DFT results

## oxygen-vacancy–chlorine complex near the interface of an amorphous HfO₂ film on amorphous SiO₂, 1.2 Å deep in a-HfO₂, measured from interface 1
r2SCAN results
remark: one site in one model; not checked against measurements
dissociation energy for release of a free Cl atom, defect charge q = 0 in both initial and final states: 3.94 eV
Cl binding energy with EF at the conduction band edge of a-HfO₂ (free-atom reference, positive = bound): 4.47 eV

## an N vacancy with added Cl near the interface of SiO2 on Si3N4, 1.1 Å into the amorphous SiO2 from interface 1
HISS results
remark: one site in one model; the defect moves or rebonds away from this site; its rebonding leaves an atom further out short of a bond; not checked against measurements
dissociation energy for release of a free Cl atom, defect charge q = 0 in both initial and final states: 0.77 eV
energy gain on capture of a free Cl atom (positive if bound), Fermi level at the a-Si₃N₄ valence band maximum: 3.50 eV
E_bind of Cl (isolated-atom reference, positive = stable against loss of the atom), EF at mid-gap of amorphous Si₃N₄: 0.77 eV
Cl binding energy with EF at the conduction band edge of a-Si₃N₄ (free-atom reference, positive = bound): -0.87 eV

## a C dangling bond (backed by three Si) with added Cl near the interface of Al2O3 on 4H-SiC(0001), 1.0 Å into the 4H-SiC from interface 2, the C face, (000-1), of 4H-SiC against Al2O3
HSE06 results
remark: one site in one model; the site was built around H, so may be tight; a lower structure may be missing; includes a wider rearrangement of the stack; not checked against measurements
dissociation energy for release of a free Cl atom, defect charge q = 0 in both initial and final states: 2.41 eV
Cl binding energy Eb (vs. free atom, positive = bound, EF at the 4H-SiC VBM): 2.41 eV

## oxygen-vacancy–chlorine complex near the interface of an amorphous La₂O₃ film on amorphous SiO₂, 0.5 Å deep in a-La₂O₃, measured from interface 1
HISS results
remark: one site in one model; includes a wider rearrangement of the stack; its depth differs with its charge; not checked against measurements
dissociation energy for release of a free Cl atom, defect charge q = 0 in both initial and final states: 2.73 eV
Cl binding energy with EF at the conduction band edge of a-La₂O₃ (free-atom reference, positive = bound): 4.58 eV

## a Si dangling bond (backed by three N) with added Cl near the interface of Si3N4 on the polar faces of Al0.25Ga0.75N, 5.1 Å into the amorphous Si3N4 from interface 2, the N face, (000-1), of Al0.25Ga0.75N against Si3N4
r2SCAN results
remark: one site in one model; the site was built around H, so may be tight; a lower structure may be missing; not checked against measurements
dissociation energy for release of a free Cl atom, defect charge q = 0 in both initial and final states: 3.73 eV
energy gain upon attaching an isolated chlorine atom with the electron chemical potential at the VBM of Al₀.₂₅Ga₀.₇₅N: 2.51 eV
Cl binding energy relative to the gas-phase atom (positive when bound, EF midway between the VBM and CBM of Al₀.₂₅Ga₀.₇₅N): 3.73 eV
chlorine binding energy referenced to the isolated atom in the n-type limit (Fermi energy at the CBM of Al₀.₂₅Ga₀.₇₅N, positive if favorable): 3.48 eV

## V_O–Cl complex near the a-Al₂O₃/1L-MoS₂ interface, 1.5 Å deep in a-Al₂O₃, measured from interface 1
HSE06+D3(BJ) results
remark: one site in one model; includes a wider rearrangement of the stack; a lower structure may be missing; not checked against measurements
binding energy of Cl relative to the free atom (positive = bound), Fermi energy at the valence band edge of monolayer MoS₂: 2.22 eV
Eb (>0 bound, free Cl atom reference) at midgap EF in ML MoS₂: 3.28 eV
binding energy relative to a free Cl atom, positive if bound, Fermi level at the conduction-band bottom of 1L MoS₂: 4.34 eV

## near-interface V_O–Cl defect in the o-Hf₀.₅Zr₀.₅O₂(100)/a-Al₂O₃ stack, 0.0 Å deep in a-Al₂O₃, measured from interface 1
r2SCAN results
remark: one site in one model; a lower structure may be missing; not checked against measurements
dissociation energy for release of a free Cl atom, defect charge q = +2 in both initial and final states: 0.31 eV
binding energy (positive if bound) relative to a free Cl atom (Fermi level at the VBM of orthorhombic Hf0.5Zr0.5O2): 0.31 eV
binding energy (positive if bound) relative to a free Cl atom (Fermi level at mid-gap of orthorhombic Hf0.5Zr0.5O2): 1.85 eV